Calculated properties

Neutral interstitial C in Cu₆BiO₈ (space group Fm-3m, No. 225) (30-atom cell) was studied in r2SCAN+D3(BJ), where its DOS near EF (about ±0.4 eV) equals 0.467 states/eV per atom.
The (110) facet of Pd₂AgSb (space group Fm-3m, No. 225) (6.8 Å film) was studied in AM05 (remark: doubtful: it includes the strain energy of another functional's geometry), where its E_surf equals 1.05 J m⁻².
A neutral vanadium vacancy (16-fold site) in Ti₂V₁₁ (space group R-3m, No. 166) (52-atom cell, V-rich) was studied in r2SCAN+rVV10, where its defect formation enthalpy ΔHf equals 5.05 eV.
Within HSE06, Pt substituting for Rh in C15 LuRh2 (space group Fd-3m) (1 in 16) is found to have a DOS near EF (about ±0.4 eV) of 0.542 states/eV per atom.
Within r2SCAN, an I dopant on a Te site in AgInSeTe (space group R3m, No. 160) (1 in 7) is found to have a DOS near EF (about ±0.4 eV) of 0.207 states/eV per atom.
Within HSE06, a Pb dopant on a Sc site in Sc₂C (space group P-3m1, No. 164) (1 in 18) is found to have an energy of substitution of 1.90 eV.
Ag₄AlGa₃Se₈ (space group P1, No. 1) was studied in HSE06, where its formation energy equals -0.62 eV atom⁻¹.
Within PBEsol, an Al dopant on a Hg site (site 3 of 4) in ordered Mg₀.₂Hg₀.₈Te (space group Cm, No. 8) (1 in 12) (remark: doubtful) is found to have an energy of substitution of -0.17 eV.